Crystal  Space group  Case  Method  Remark  Maximum zone-center phonon frequency (no LO-TO splitting) [1/cm]
Na3TeF  Pm-3m  at 6 GPa  DFT (LDA)  without LO-TO splitting  359